Computed values

Task: estimate the MACE-MPA-0 (machine-learned potential) result for orthorhombic Ba2CuPtGe6 (space group Amm2).
Answer: Hill-averaged shear modulus GH 29.19 GPa, Young's modulus (Voigt–Reuss–Hill average) 75.65 GPa, ν_VRH 0.296, polycrystalline longitudinal sound velocity 3.725 km s⁻¹, polycrystalline transverse sound velocity 2.005 km s⁻¹ and θD from the mean sound velocity 237.3 K

Task: estimate the SevenNet-l3i5 (machine-learned potential) result for orthorhombic LaAgO3 (space group Ama2).
Answer: Hill-averaged shear modulus GH 35.14 GPa, Young's modulus (Voigt–Reuss–Hill average) 93.06 GPa, ν_VRH 0.324, polycrystalline longitudinal sound velocity 4.621 km s⁻¹, polycrystalline transverse sound velocity 2.357 km s⁻¹ and θD from the mean sound velocity 315.5 K

Q: What does PET-MAD-S 1.6 (machine-learned potential) give for cubic K2HfWO6 (space group Fm-3m)?
A: The Hill-averaged shear modulus GH is 107.4 GPa, the Young's modulus (Voigt–Reuss–Hill average) is 266.6 GPa, the second-order elastic constant C11 is 368.8 GPa, the second-order elastic constant C12 is 72.53 GPa, the second-order elastic constant C44 is 86.46 GPa and the ν_VRH is 0.241.

Q: What does SevenNet-0 (machine-learned potential) give for tetragonal BaPbCl4 (space group P4/mmm)?
A: The Hill-averaged shear modulus GH is 8.75 GPa, the Young's modulus (Voigt–Reuss–Hill average) is 23.97 GPa, the second-order elastic constant C11 is 42.04 GPa, the second-order elastic constant C12 is 28.19 GPa, the second-order elastic constant C13 is 20.53 GPa and the second-order elastic constant C33 is 53.23 GPa.

Q: What does PET-OMat-S (machine-learned potential) give for tetragonal LaYAl2 (space group P4/mmm)?
A: The Hill-averaged shear modulus GH is 31.06 GPa, the Young's modulus (Voigt–Reuss–Hill average) is 78.74 GPa, the second-order elastic constant C11 is 70.72 GPa, the second-order elastic constant C12 is 48.22 GPa, the second-order elastic constant C13 is 48.01 GPa and the second-order elastic constant C33 is 79.11 GPa.

Task: estimate the PET-MAD-S 1.6 (machine-learned potential) result for orthorhombic ordered Sr0.25Ca0.75Te0.75S0.25 (space group Amm2).
Answer: Hill-averaged shear modulus GH 27.04 GPa, Young's modulus (Voigt–Reuss–Hill average) 66.74 GPa, highest phonon frequency at q = 0 for the cell used in the calculation 239.0 cm⁻¹, ΔH_mix relative to SrCa3S4 (Cmmm) and SrCa3Te4 (Cmmm) 39.44 meV per atom, ν_VRH 0.234 and polycrystalline longitudinal sound velocity 4.337 km s⁻¹

Q: What does PET-OMAD-S+D3(BJ) (machine-learned potential) give for Y2SSe2 (space group R-3m)?
A: The Hill-averaged shear modulus GH is 27.08 GPa, the Young's modulus (Voigt–Reuss–Hill average) is 68.19 GPa, the second-order elastic constant C11 is 103.5 GPa, the second-order elastic constant C12 is 29.23 GPa, the second-order elastic constant C13 is 23.61 GPa and the second-order elastic constant C33 is 71.78 GPa.

Q: What does PET-OMAD-S (machine-learned potential) give for orthorhombic Sc6ZnHg2Al3 (space group Cmmm)?
A: The Hill-averaged shear modulus GH is 35.98 GPa, the Young's modulus (Voigt–Reuss–Hill average) is 93.22 GPa, the highest phonon frequency at q = 0 for the cell used in the calculation is 295.7 cm⁻¹, the ΔH_mix relative to Sc2ZnAl (P4/mmm) and Sc2HgAl (P4/mmm) is 4.146 meV per atom, the ν_VRH is 0.295 and the polycrystalline longitudinal sound velocity is 4.614 km s⁻¹.

Task: estimate the SevenNet-l3i5 (machine-learned potential) result for OsPt4 (space group I4/m).
Answer: Hill-averaged shear modulus GH 77.42 GPa, Young's modulus (Voigt–Reuss–Hill average) 213.8 GPa, second-order elastic constant C11 386.0 GPa, second-order elastic constant C12 244.5 GPa, second-order elastic constant C13 266.1 GPa and second-order elastic constant C33 362.9 GPa

Q: What does PET-MAD-S 1.6 (machine-learned potential) give for W2RuPt (space group P4/mmm)?
A: The Hill-averaged shear modulus GH is 150.6 GPa, the Young's modulus (Voigt–Reuss–Hill average) is 386.3 GPa, the second-order elastic constant C11 is 428.3 GPa, the second-order elastic constant C12 is 268.2 GPa, the second-order elastic constant C13 is 193.0 GPa and the second-order elastic constant C33 is 498.1 GPa.

Task: estimate the vdW-DF-cx result for cubic CaAgBi (space group F-43m).
Answer: Hill-averaged shear modulus GH 24.12 GPa, Young's modulus (Voigt–Reuss–Hill average) 63.14 GPa, second-order elastic constant C11 80.66 GPa, second-order elastic constant C12 42.26 GPa, second-order elastic constant C44 28.09 GPa and ν_VRH 0.309

Q: What does PET-OMat-S (machine-learned potential) give for rhombohedral ordered Sn0.4Si0.2Ge0.4 (space group R3m)?
A: The Hill-averaged shear modulus GH is 31.27 GPa, the Young's modulus (Voigt–Reuss–Hill average) is 77.35 GPa, the second-order elastic constant C11 is 95.76 GPa, the second-order elastic constant C12 is 28.95 GPa, the second-order elastic constant C13 is 21.84 GPa and the second-order elastic constant C33 is 103.7 GPa.

Task: estimate the PBEsol result for BaPb2Br5Cl (space group Cm).
Answer: Hill-averaged shear modulus GH 6.91 GPa, Young's modulus (Voigt–Reuss–Hill average) 18.59 GPa, ν_VRH 0.345, polycrystalline longitudinal sound velocity 2.369 km s⁻¹ and polycrystalline transverse sound velocity 1.152 km s⁻¹

Q: What does MACE-MPA-0 (machine-learned potential) give for rhombohedral CaFe2HfO6 (space group R3) (remark: not the ground state)?
A: The Hill-averaged shear modulus GH is 58.76 GPa, the Young's modulus (Voigt–Reuss–Hill average) is 154.4 GPa, the second-order elastic constant C11 is 251.1 GPa, the second-order elastic constant C12 is 123.7 GPa, the second-order elastic constant C13 is 85.41 GPa and the second-order elastic constant C33 is 182.2 GPa.

Q: What does PET-OMat-S (machine-learned potential) give for tetragonal RbCsMgCl4 (space group I4mm)?
A: The Hill-averaged shear modulus GH is 8.96 GPa, the Young's modulus (Voigt–Reuss–Hill average) is 23.10 GPa, the second-order elastic constant C11 is 34.92 GPa, the second-order elastic constant C12 is 10.19 GPa, the second-order elastic constant C13 is 10.50 GPa and the second-order elastic constant C33 is 32.29 GPa.

Task: estimate the PET-OMAD-S+D3(BJ) (machine-learned potential) result for Al8Sb5As3 (space group R3).
Answer: Hill-averaged shear modulus GH 24.90 GPa, Young's modulus (Voigt–Reuss–Hill average) 65.30 GPa, highest phonon frequency at q = 0 for the cell used in the calculation 332.5 cm⁻¹, ΔH_mix relative to AlAs (Pa-3) and AlSb (Pa-3) 19.73 meV per atom, ν_VRH 0.311 and Vickers hardness predicted by an empirical model 3.761 GPa

Task: estimate the PET-OMAD-S (machine-learned potential) result for tetragonal CdIn2SnAs4 (space group I-42m).
Answer: Hill-averaged shear modulus GH 25.73 GPa, Young's modulus (Voigt–Reuss–Hill average) 66.60 GPa, second-order elastic constant C11 76.49 GPa, second-order elastic constant C12 43.13 GPa, second-order elastic constant C13 42.77 GPa and second-order elastic constant C33 75.15 GPa

Q: What does MACE-MPA-0 (machine-learned potential) give for tetragonal Ta3CuZn2 (space group P4/mmm)?
A: The Hill-averaged shear modulus GH is 58.41 GPa, the Young's modulus (Voigt–Reuss–Hill average) is 155.9 GPa, the second-order elastic constant C11 is 252.4 GPa, the second-order elastic constant C12 is 117.7 GPa, the second-order elastic constant C13 is 126.3 GPa and the second-order elastic constant C33 is 183.4 GPa.

Task: estimate the MACE-MPA-0 (machine-learned potential) result for monoclinic ordered Zn0.4Hg0.6S0.2Te0.8 (space group Cm).
Answer: Hill-averaged shear modulus GH 16.12 GPa, Young's modulus (Voigt–Reuss–Hill average) 42.42 GPa, highest phonon frequency at q = 0 for the cell used in the calculation 249.9 cm⁻¹, ν_VRH 0.316, polycrystalline longitudinal sound velocity 2.998 km s⁻¹ and polycrystalline transverse sound velocity 1.556 km s⁻¹

Q: What does PBEsol give for orthorhombic InGa2Sb2As (space group Imm2)?
A: The Hill-averaged shear modulus GH is 29.61 GPa, the Young's modulus (Voigt–Reuss–Hill average) is 74.84 GPa, the ν_VRH is 0.264, the Vickers hardness predicted by an empirical model is 4.471 GPa, the polycrystalline longitudinal sound velocity is 4.066 km s⁻¹ and the polycrystalline transverse sound velocity is 2.303 km s⁻¹.

Task: estimate the MACE-MPA-0 (machine-learned potential) result for tetragonal FePtNi (space group I4mm).
Answer: Hill-averaged shear modulus GH 83.88 GPa, Young's modulus (Voigt–Reuss–Hill average) 221.6 GPa, second-order elastic constant C11 344.0 GPa, second-order elastic constant C12 103.5 GPa, second-order elastic constant C13 175.1 GPa and second-order elastic constant C33 261.0 GPa

Task: estimate the PBEsol result for rhombohedral HgGeF6 (space group R-3).
Answer: Hill-averaged shear modulus GH 11.99 GPa, Young's modulus (Voigt–Reuss–Hill average) 30.38 GPa, second-order elastic constant C11 34.63 GPa, second-order elastic constant C12 5.86 GPa and second-order elastic constant C13 19.77 GPa

Q: What does PBEsol give for trigonal HgAsP (space group P3m1)?
A: The Hill-averaged shear modulus GH is 9.53 GPa, the Young's modulus (Voigt–Reuss–Hill average) is 24.59 GPa, the second-order elastic constant C11 is 90.81 GPa, the second-order elastic constant C12 is 21.14 GPa, the second-order elastic constant C13 is 15.26 GPa and the second-order elastic constant C33 is 8.00 GPa.

Q: What does PBEsol give for tetragonal Sr2ZnS2F2 (space group P-4m2)?
A: The Hill-averaged shear modulus GH is 36.72 GPa, the Young's modulus (Voigt–Reuss–Hill average) is 92.79 GPa, the second-order elastic constant C11 is 131.6 GPa, the second-order elastic constant C12 is 27.91 GPa and the second-order elastic constant C13 is 46.13 GPa.

Q: What does r2SCAN give for tetragonal CoNi5Mg2C2 (space group I4/mmm) (remark: doubtful)?
A: The Hill-averaged shear modulus GH is 77.78 GPa, the Young's modulus (Voigt–Reuss–Hill average) is 204.7 GPa, the highest phonon frequency at q = 0 for the cell used in the calculation is 716.9 cm⁻¹, the ν_VRH is 0.316, the polycrystalline longitudinal sound velocity is 6.664 km s⁻¹ and the polycrystalline transverse sound velocity is 3.455 km s⁻¹.

Q: What does PET-OMAD-S (machine-learned potential) give for AgGaTe2 (space group P-4m2)?
A: The Hill-averaged shear modulus GH is 17.33 GPa, the Young's modulus (Voigt–Reuss–Hill average) is 46.30 GPa, the second-order elastic constant C11 is 72.77 GPa, the second-order elastic constant C12 is 27.34 GPa, the second-order elastic constant C13 is 40.14 GPa and the second-order elastic constant C33 is 61.47 GPa.

Task: estimate the PET-OMat-S (machine-learned potential) result for orthorhombic LaAgPt2Al2 (space group Cccm).
Answer: Hill-averaged shear modulus GH 54.25 GPa, Young's modulus (Voigt–Reuss–Hill average) 141.2 GPa, highest phonon frequency at q = 0 for the cell used in the calculation 359.2 cm⁻¹, ν_VRH 0.301, polycrystalline longitudinal sound velocity 4.360 km s⁻¹ and polycrystalline transverse sound velocity 2.325 km s⁻¹

Q: What does PET-OMat-S (machine-learned potential) give for rhombohedral ordered Mg0.4Hg0.2Zn0.4Se (space group R3m)?
A: The Hill-averaged shear modulus GH is 17.91 GPa, the Young's modulus (Voigt–Reuss–Hill average) is 47.74 GPa, the second-order elastic constant C11 is 72.42 GPa, the second-order elastic constant C12 is 36.69 GPa, the second-order elastic constant C13 is 31.17 GPa and the second-order elastic constant C33 is 85.09 GPa.

Task: estimate the PET-OMAD-S (machine-learned potential) result for orthorhombic W2Mo4RuIr (space group Pmmm).
Answer: Hill-averaged shear modulus GH 101.6 GPa, Young's modulus (Voigt–Reuss–Hill average) 272.4 GPa, ν_VRH 0.341, polycrystalline longitudinal sound velocity 5.414 km s⁻¹, polycrystalline transverse sound velocity 2.661 km s⁻¹ and θD from the mean sound velocity 359.8 K

Q: What does PET-OMat-S (machine-learned potential) give for orthorhombic MoTi3Si4 (space group Pmm2)?
A: The Hill-averaged shear modulus GH is 62.76 GPa, the Young's modulus (Voigt–Reuss–Hill average) is 165.2 GPa, the ν_VRH is 0.317, the polycrystalline longitudinal sound velocity is 6.899 km s⁻¹, the polycrystalline transverse sound velocity is 3.575 km s⁻¹ and the θD from the mean sound velocity is 484.4 K.

Task: estimate the PBEsol result for cubic CaPdF6 (space group Fm-3m).
Answer: Hill-averaged shear modulus GH 22.15 GPa, Young's modulus (Voigt–Reuss–Hill average) 59.23 GPa, second-order elastic constant C11 152.7 GPa, second-order elastic constant C12 14.50 GPa and second-order elastic constant C44 7.75 GPa

Task: estimate the PBEsol result for monoclinic CsAgO2 (space group C2/c).
Answer: Hill-averaged shear modulus GH 9.52 GPa, Young's modulus (Voigt–Reuss–Hill average) 25.47 GPa, ν_VRH 0.338, polycrystalline longitudinal sound velocity 2.871 km s⁻¹ and polycrystalline transverse sound velocity 1.419 km s⁻¹